Simulation summary

ABC-type thermal ALD of NiSi₂ (A = Ni(Me-amd)2, B = SiH₄, C = H₂) on NiSi₂(111) with Si termination, doses: 10 Pa for 2 s then 100 Pa for 10 s then 100 Pa for 10 s, with 5 s purges, Me-amd: N,N'-dimethylacetamidinate by a mean-field microkinetic model on optB88-vdW//rev-vdW-DF2 (worse than guessing on published processes) (remark: this model missed its lab check; growth from the precursor alone may be false; the precursor already loosens a ligand as it lands; the model has no sink for the precursor's carbon, so any that stays limits growth; saturation is unsure, as dense layers rebuild the surface; no growth of NiSi2, with solid C favoured; that may be false, as this functional puts deposition too far uphill) => net Ni deposition per ALD cycle at 200 °C 0.10 atoms/nm², net Si deposition per ALD cycle at 200 °C 0.051 atoms/nm²
surface reaction SiClI₂_ads → SiI₂_ads + Cl_ads on C54-type TiSi₂(131) terminated by both Si and Ti atoms (axis convention a < b < c) by RPBE//rev-vdW-DF2 (remark: no saddle, and the path may rise further) => activation energy along the proposed path, from the adsorbed reactant 0.05 eV
bixbyite indium(III) oxide (space group Ia-3), S_O, spin-polarized, total moment 0 μB at charge state +2 and 1 μB at charge state +1 by HISS (remark: a lower electronic state was found; one charge is never the lowest (negative U); from an extrapolated curve; such barriers missed their lab check, and real ones can be far lower) => Marcus barrier for electron capture in charge state +2 0.27 eV
cyclo[C(C(C)(CH3))CCC(C)CHCH] adsorbed on Ru(0001) by r2SCAN+rVV10//rev-vdW-DF2 (remark: the same calculation in rev-vdW-DF2 missed its lab check) => formation energy with CH₄(g) and H₂(g) as reference states 11.80 eV
gaseous Rh(OH)⁺, quartet, cation of: hydroxorhodium by ωB97M-V//ωB97X-D3(BJ) (remark: the doublet is spin-contaminated, so the true gap may differ much; a ground state's spin is unsure) => change in electronic energy from quartet to doublet 0.03 eV
amorphous In-Ga-Zn oxide (In:Ga:Zn = 1:4:1), In atom (bonded to 6 O; to 5 O without the defect; 2.86 Å from the defect) at interstitial H (charge -1; as a hydroxyl; nearest metals Ga at 2.6 Å, In at 2.7 Å, In at 2.8 Å, In at 2.9 Å and Zn at 2.9 Å) by LAK on r2SCAN geometries (remark: such values missed their lab check, which had only other elements; a learned potential made the glass; metals trap two of the electrons, and in HSE06 such forms are almost never as stable as charge +1; includes a lasting rearrangement of the glass) => ¹¹⁵In C_Q -204 MHz
N_O in a-InGaZnO₄, O site originally coordinated by Ga (1.92 Å) and three Zn (1.94, 1.99 and 2.06 Å) by DFT (r2SCAN) (remark: a learned potential made the glass; not checked against measurements, and a related check on crystals missed; a single hole may be bound too weakly; one site in one model) => effective U of the defect 0.34 eV
Ir(111)-(2×2) with 0.25 ML of O in fcc sites, surface Ir atom (bonded to O and 9 Ir, and to Zn of the adsorbate; 1.2 Å below the adsorbate-free surface's top heavy atom; one of 3 alike) beside reacted ZnEt2 (split into C2H5Zn (on Ir) and C2H5 (on Ir)), θ = 0.98 nm⁻² by r2SCAN on r2SCAN+rVV10 geometries (remark: other products may be lower) => ground-state q_Bader(Ir) 0.13 e, net Bader charge of the core-ionized iridium atom, core-hole charge included -0.03 e
hexagonal LaAuGe (space group P6₃mc), at the r2SCAN equilibrium geometry by hybrid DFT (HSE06) => product of bulk resistivity and electron mean free path for current along a, with constant mean free path 66.8 ×10⁻¹⁶ Ω m², resistivity–mean free path product for transport along c, constant-λ approximation 173 ×10⁻¹⁶ Ω m², ρλ product (constant mean free path, from the direction-averaged conductivity) 84.0 ×10⁻¹⁶ Ω m²
C-type yttria, Hf_Y, charge-state-specific ground-state geometry by hybrid DFT (HSE06) (remark: not checked against measurements) => change in defect formation energy at -1.5% volumetric strain under hydrostatic deformation, charge state +1, Fermi level at the VBM -110 meV, change in defect formation energy at +1.5% volumetric strain under hydrostatic deformation, charge state +1, Fermi level at the VBM 107 meV, E_f(ε) − E_f(0) for charge state q = +1 with EF at the VBM, biaxial strain ε = -2% in the (001) plane, most favorable orientation -122 meV, E_f(ε) − E_f(0) for charge state q = +1 with EF at the VBM, biaxial strain ε = +2% in the (001) plane, most favorable orientation 196 meV, strain-induced shift in formation energy for the lowest-energy defect orientation, uniaxial stress along [110], -1% strain, q = +1, EF = E_VBM -38 meV, strain-induced shift in formation energy for the lowest-energy defect orientation, uniaxial stress along [110], +1% strain, q = +1, EF = E_VBM 21 meV
monoclinic (P21/c) HfO2 with Fe on 18.8% of the cation sites and compensating vacancies on 4.69% of the O sites, stress-free, one quasi-random Hf26Fe6O61 cell by r2SCAN+rVV10 (remark: an electronic state is unsure) => average Born effective charge of Fe 3.59 e, average Born effective charge of Hf 5.14 e, average Born effective charge of O -2.54 e
cubic molybdenum (space group Im-3m), step edge parallel to [1-10] between (110) terraces, Mo atom coordinated by 7 atoms within 3.25 Å, non-reconstructed (3 3 -2) vicinal with single-height steps separating terraces of width 4.7 Å by DFT (PBEsol) => outward displacement from the bulk position normal to the vicinal surface -0.25 Å, average change from bulk in the lengths of bonds to neighboring atoms -4.6 %, εd − EF (occupied states only) -2.14 eV
cubic rhodium aluminide (space group Pm-3m), self-supporting film (orientation (110), thickness 0.63 nm), 3 atomic layers thick, top surface covered by an ordered fluorine overlayer at 8 atoms nm⁻², T = 300 K, current ∥ [1-10] by PBEsol on rescaled r2SCAN geometries (remark: not checked against measurements) => ballistic conductance per unit width 3.08 G₀/nm, Sharvin conductance per unit cross section GSh/A 0.378 ×10¹⁵ S/m², bulk-normalized ballistic conductance per area 0.895, electrical conductivity normalized to the bulk value for the same constant relaxation time 0.650, fraction of the adsorbate-free film's ballistic conductance along the same lattice direction 0.563
orthorhombic TiNiGe (space group Pnma), geometry optimized at the r²SCAN level, axis convention b < a < c by r2SCAN + Boltzmann transport with a constant mean free path (remark: this method missed its lab check; the bands' parts of the mean Hall coefficient nearly cancel, so unequal scattering could change even its sign; so anisotropic that a polycrystal's value can lie far from the mean) => ordinary Hall coefficient R0 at 295 K in a weak field parallel to a (negative for electron-like carriers) -149 ×10⁻¹⁰ m³/C, initial slope dρ_H/dB of the ordinary Hall resistivity for B ∥ b at 295 K (negative if electron-like) 51.8 ×10⁻¹⁰ m³/C, low-field ordinary RH (295 K, H ∥ c) 68.8 ×10⁻¹⁰ m³/C, ordinary Hall effect (OHE) coefficient averaged over orientations at 295 K (weak field, negative for electrons) -9.41 ×10⁻¹⁰ m³/C
adlayer of MoCp on Mo/Si-terminated tetragonal MoSi2(110), supercell area of 1.25 nm² by RPBE//rev-vdW-DF2 (remark: not checked against measurements; the surface itself rearranges) => E_form per adsorbate (mean, 3.2 nm⁻², reference states Mo(s), CH₄(g), H₂(g)) 6.33 eV
SiH2F2 adsorbed on Si-terminated TaSi2(10-12) by optB88-vdW//rev-vdW-DF2 (remark: the same calculation in rev-vdW-DF2 missed its lab check on binding energies) => ΔG of adsorption at 200 °C and a pressure of 10 Pa, harmonic adsorbate model 0.59 eV, ΔG of adsorption at 300 °C and a pressure of 10 Pa, harmonic adsorbate model 0.85 eV, ΔG of adsorption at 400 °C and a pressure of 10 Pa, harmonic adsorbate model 1.11 eV
3-hexyne adsorbed on α-cristobalite SiO2(101) with 4.9 single silanols per nm², 0.61 intact molecules per nm² by rev-vdW-DF2//r2SCAN+rVV10 (remark: the same calculation in r2SCAN+rVV10 missed its lab check) => adsorbate binding energy Eb (more negative = stronger binding) -0.64 eV
formation of the PH₃⁺/Co(CO)(NO)⁻ ion pair in electron collisions with free Co(CO)(NO)(PH₃) molecules by CCSD(T)//ωB97X-D3(BJ) (remark: not checked against measurements; some of this molecule's thresholds have a large triples correction) => thermodynamic threshold energy at 0 K 9.68 eV
reaction Al(Me-amd)(CH3)2* → Al(CH3)2* + Me-amd* on Al-terminated RuAl(100), Me-amd: N,N'-dimethylacetamidinate by harmonic transition-state theory on optB88-vdW//rev-vdW-DF2 (remark: the same calculation in rev-vdW-DF2 missed its lab check on barriers) => lg(k_fwd/s⁻¹) at 200 °C 6.1, lg(k_fwd/s⁻¹) at 300 °C 7.7, lg(k_fwd/s⁻¹) at 400 °C 8.8, 300 °C reverse rate constant per site at unit coverages, log10(k/s⁻¹) 7.2, log₁₀ of the surface reaction probability per collision from the gas phase at 300 °C 0.0
wurtzite-structure GaN with 41.7% of its cation sites occupied by Sc, (0001) film, -2% biaxial strain, one Ga₂₈Sc₂₀N₄₈ SQS, single-domain by DFT (PBEsol) (remark: not checked against measurements) => e33 piezoelectric coefficient 1.19 C/m2, e31 piezoelectric coefficient -0.61 C/m2, e15 piezoelectric coefficient -0.36 C/m2, e31,f -1.25 C/m2
zincite (zinc(II) oxide), C_O, charge 0, spin 1, about C1 symmetry, nucleus: Zn with 3 O at 1.96 to 2.01 Å and 1 C at 2.01 Å, 2.01 Å from the atom with the most spin by r2SCAN on HSE06 geometries (remark: the isotropic part lacks core polarization) => isotropic hyperfine coupling constant of ⁶⁷Zn 19.3 MHz, axial component (A∥ − A_iso)/2 of the ⁶⁷Zn hyperfine tensor 5.13 MHz
polar orthorhombic (Pca2_1) ZrO₂, Ga on 6.25% of cation sites, Sc on 6.25% of cation sites, compensating O vacancies on 3.12% of O sites, no applied stress, one SQS realization with cell contents Zr₂₈Ga₂Sc₂O₆₂ by r2SCAN+rVV10 (remark: not checked against measurements; the polar phase is strongly distorted) => lattice parameter a 5.257 Å, unit-cell dimension along the b axis 5.062 Å, c 5.080 Å
gaseous NEt, name: ethylnitrene by ωB97M-V//ωB97X-D3(BJ) (remark: not checked against measurements) => vertical ionization energy 10.51 eV, AIE (cation rearranges) 6.88 eV, vertical EA 0.04 eV, VDE (anion) 0.21 eV
gas-phase abstraction Ir(MeCp)(chd) + CH3 → Ir(cyclo[C(CH2)CHCHCHCH])(chd) + CH4, chd: 1,3-cyclohexadiene by r2SCAN-D4//ωB97X-D3(BJ) (remark: the same calculation in ωB97M-V missed its lab check on transition metals' reaction enthalpies) => enthalpy of reaction at 298 K -57.8 kJ mol⁻¹
Au (space group Fm-3m), r2SCAN structure by r2SCAN + Boltzmann transport with a constant mean free path (remark: not checked against measurements) => orbital contribution to the transverse MR ratio (3-axis avg., B·λ = 100 T·nm) 0.042 %, orbital contribution to the transverse MR ratio (3-axis avg., B·λ = 1000 T·nm) 2.5 %, relative resistivity change from orbital motion in a longitudinal magnetic field, averaged over three axes at Bℓ = 100 T nm 0.082 %, relative resistivity change from orbital motion in a longitudinal magnetic field, averaged over three axes at Bℓ = 1000 T nm 4.9 %
amorphous In-Zn oxide (In:Zn = 1:2), O atom (neighbours Zn at 1.86 Å (which has 3 O), Zn at 1.90 Å (4 O), Zn at 1.94 Å (4 O); 3.28 Å from the defect) at an O vacancy (charge 0; the missing O was bonded to 1 In and 3 Zn; nearest metals In at 1.3 Å, Zn at 1.7 Å, Zn at 2.4 Å, Zn at 2.6 Å and Zn at 3.5 Å) by HSE06 on r2SCAN geometries (remark: such values missed their lab check; a learned potential made the glass) => ¹⁷O C_Q 5.46 MHz, η (EFG) 0.60
monoclinic zirconium dioxide (space group P2₁/c), Mg_Zr, charge -1, spin 1/2, about C1 symmetry, nucleus: Mg with 6 O at 2.02 to 2.23 Å, part of the defect, 2.18 Å from the atom with the most spin by r2SCAN on HSE06 geometries (remark: this charge is never the stable one) => magnesium-25 quadrupole coupling constant eQV_zz/h 4.78 MHz, spin-up minus spin-down electron count in the atom's Voronoi cell -0.004 electrons
unsupported 8-cation-layer HfO₂ (112) slab cleaved from the tetragonal P42/nmc phase, hkl in the 3.6 × 3.6 × 5.2 Å cell setting, 5 H₂O/36 Å² adsorbed on each face by r2SCAN+rVV10 (remark: not checked against measurements; the film left that phase as it relaxed, and what it became depends on the search) => average bond distance in metal layer 1 counting inward from the surface (mean of top and bottom) 2.124 Å, average bond distance in metal layer 2 counting inward from the surface (mean of top and bottom) 2.120 Å, average bond distance in metal layer 3 counting inward from the surface (mean of top and bottom) 2.128 Å, average bond distance in metal layer 4 counting inward from the surface (mean of top and bottom) 2.127 Å
Co/Si-terminated CoSi(100) with adsorbed O₂ by detailed balance with unit sticking on r2SCAN+rVV10//rev-vdW-DF2 (remark: the same calculation in rev-vdW-DF2 missed its lab check on binding energies; some starts fell apart, so it may be short-lived; the slab's lower magnetic state isn't used) => log10(k_des/s⁻¹) at 200 °C -7.2, log10(k_des/s⁻¹) at 300 °C -3.1, log10(k_des/s⁻¹) at 400 °C -0.2
a free-standing (100) film of 6 cation layers cut from non-polar orthorhombic (Pbcn) Hf0.5Zr0.5O2, indexed on a 4.9 × 5.7 × 5.2 Å cell, Hf and Zr in alternate planes, at -3% biaxial strain, bare by HSE06 on r2SCAN+rVV10 geometries (remark: not checked against measurements; the film left that phase as it relaxed, and what it became depends on the search; the k-mesh can miss a band edge) => ionisation energy I (mean of top and bottom faces) 8.38 eV, electron affinity averaged over both surfaces 3.32 eV, calculated bandgap (counting any surface states) 5.07 eV
gas-phase reaction SeH(NMe2) → Se + HNMe2 by transition-state theory on r2SCAN-D4//PBE0-D3(BJ) (remark: not checked against measurements; the saddle lies below the separated products; the products need a change of spin) => log10 k∞ (s⁻¹) at 200 °C -1.2, log10 k∞ (s⁻¹) at 300 °C 1.3, log10 k∞ (s⁻¹) at 400 °C 3.0
the gas-phase silylation Zn(CH3)2 + Si2H6 → Zn(SiH3)(CH3) + SiH3CH3 by ωB97X-D3(BJ) => entropy change from separated reactants to the transition state on the singlet potential energy surface at 298 K and 1 bar -152.7 J/(mol K), ΔE_ZPE (singlet TS minus separated reactants) 8.7 kJ mol⁻¹